Computed values

Within r2SCAN with half a core hole, an O atom (neighbours Ga at 1.87 Å (which has 4 O), Ga at 1.94 Å (6 O), Zn at 1.95 Å (4 O), Zn at 2.39 Å (5 O)) in amorphous In-Ga-Zn oxide (In:Ga:Zn = 1:4:1) (defect-free, quenched sample 8, 1 eV broadening, energy scale calibrated to ZnO's measured peak) (remark: not checked against measurements; a learned potential made the glass) is found to have an absolute height of the 1st of 3 peaks in the oxygen K-edge absorption spectrum of 0.87 Mb, a maximum cross-section σ_max of O K-edge absorption peak 2 of 3 of 1.29 Mb and an O K-edge absorption cross section at the 3rd of 3 peaks of 1.39 Mb.